First-principles data

| Formula | System | Theory | Remark | Result |
|---|---|---|---|---|
| Al in place of one N atom in the top plane of the TiN(100) surface | Al relaxes off the site | BEEF-vdW on rescaled rev-vdW-DF2 geometries | the same calculation in rev-vdW-DF2 missed its lab check on pure metals | defect formation energy of substitutional Al at N site, referenced to elemental solid Al and gaseous NH3 minus 3/2 H2 2.70 eV |
| partially Cl-substituted Ge(100)-(2×1) with one OH and one H per dimer and all OH on the same side of the row, 3.1 OH nm⁻² exchanged for Cl | reaction OH(surface) + 1/2 Cl2(g) → Cl(surface) + 1/2 O2(g) + 1/2 H2(g), simulation cell with a 1.28 nm² cross-section parallel to the surface | HSE06//r2SCAN+rVV10 | r2SCAN+rVV10 missed its lab check on metals | mean ΔE_rxn from zero up to this coverage 1.02 eV |
| ferroelectric lithium tantalate | substitutional Co impurity at the Li site | r2SCAN with HSE06 band edges | a further charge may be stable; the carriers may be the host's own; a charge may not be stable; this method missed its lab check | highest stable defect charge state 5 e |
| interstitial O near the interface of amorphous HfO2 on amorphous In2O3 | 1.4 Å into the amorphous In2O3 from interface 1, bonded to 2 In + 1 O at charge +2, bonded to 4 In at charge -2 | DFT (r2SCAN) | one site in one model; a metastable level in HSE06; the glass itself may hold the carrier; not converged with the cell's size; the same calculation in HSE06 missed its lab check | E(-1/-2) − E_V, with E_V of amorphous In2O3 0.52 eV |
| 4H-SiC(0001):H (one H on every first-layer Si) | F atom (in ClF, which has no bond to the surface; bonded to Cl) of reacted ClF3 (split into ClF (with no bond to the surface) and 2 × F (on Si)), adsorption density 1.02 nm⁻² | r2SCAN ΔSCF on r2SCAN+rVV10 geometries | not checked against measurements; other products may be lower; less sure, as electrons probably drifted into a level that the hole pulls down; a charge-transfer final state, so the main line may lie higher | core-level F 1s binding-energy shift relative to F bonded to Cl in gaseous ClF3, a mean over 3 such atoms -4.13 eV; core-hole screening (final-state) term of the F 1s shift relative to F bonded to Cl in gaseous ClF3, a 3-atom average -2.49 eV |
| wurtzite aluminum nitride | substitutional Na impurity at the Al site, charge +1, spin 3/2, about C3v symmetry, nucleus: N with 3 Al at 1.88 to 1.91 Å and 1 Na at 2.19 Å, with the most spin, mean of 3 alike | DD-PBE0 on HSE06 geometries | - | ¹⁴N isotropic hyperfine coupling constant 6.09 MHz; ¹⁴N anisotropic hyperfine constant b (A∥ = a + 2b) 11.4 MHz; ¹⁴N NQCC 5.11 MHz; spin-up minus spin-down electron count in the atom's Voronoi cell 0.724 electrons |
| amorphous indium gallium zinc oxide with an atomic ratio of In:Ga:Zn = 1:3:2 | O atom (bonded to 1 In and 2 Zn; to 2 In and 2 Zn without the defect; 2.34 Å from the defect) at interstitial H (charge -1; as a hydroxyl; nearest metals Ga at 2.4 Å, Zn at 2.5 Å, In at 2.6 Å, Zn at 2.8 Å and Zn at 2.8 Å) | HSE06 on r2SCAN geometries | such values missed their lab check; a learned potential made the glass; metals trap two of the electrons, and in HSE06 such forms are almost never as stable as charge +1 | NQCC C_Q for ¹⁷O 5.43 MHz |
| the gas-phase reaction Hf(MeCp)2(CH3)2 + cyclo[OSiH2OSiH2] → Hf(OSiH2OSiH2(cyclo[C(CH3)CHCHCHCH]))(MeCp)(CH3)2 | second reactant: a molecular model of a siloxane ring of two Si; surface modeled: silica | ωB97X-D3(BJ) | - | d(Si–O) of the reacting bond in the second reactant 1.68 Å; Mayer bond order of the reacting Si-O bond in the second reactant 1.06; q_Hirshfeld(Si) at the reaction site in reactant 2 0.5 e |